Q: What does r2SCAN give for TiPtSi in Pnma?
A: The volume is 15 Å³ per atom.

Q: What does PBEsol give for Ta2Ru2RhCo3 in C2/m?
A: The lattice constant a is 9.097 Å, the lattice constant b is 5.304 Å, the lattice constant c is 5.279 Å, the density is 13.40 g/cm³, the mean distance to the nearest neighbour is 2.633 Å and the β of the conventional cell is 124.8 °.

Q: What does r2SCAN give for NaBeSb in P63/mmc (-2.4% biaxial strain in the (0001) plane)?
A: The energy relative to the unstrained cell is 14.65 meV/atom and the mean in-plane stress, positive in tension is -4.256 GPa.

Task: estimate the r2SCAN result for W3HfSi5 in Cm.
Answer: density 10.84 g/cm³, mean distance to the nearest neighbour 2.560 Å, lattice constant a 8.962 Å, lattice constant b 3.305 Å, lattice constant c 9.365 Å and β of the conventional cell 105.9 °

Task: estimate the r2SCAN result for Mn2Pt3Ni3 in P4mm.
Answer: density of states within about 0.2 eV of the Fermi level 0.506 states/eV per atom, spin polarisation near the Fermi level -25.86 % and largest spin moment on one atom 3.883 μB

Q: What does HSE06 give for an atomically thin sheet of MgSc2Se4?
A: The electron affinity is 3.7 eV.

Q: What does PBEsol give for Na3Fe3PtO8 in R-3m (in the unit cell of Na3Fe3NiO8)?
A: The mean distance to the nearest neighbour is 2.005 Å and the mean distance from the Pt site to its 6 nearest neighbours is 2.002 Å.

Q: What does PBEsol give for Pd3AuCu4 in Pmm2 (uniaxial [001] strain of -1%)?
A: The lattice constant a is 3.837 Å, the lattice constant b is 5.316 Å, the lattice constant c is 5.221 Å, the density is 12.01 g/cm³, the mean distance to the nearest neighbour is 2.566 Å and the shortest distance from Cu to its first shell of neighbours is 2.539 Å.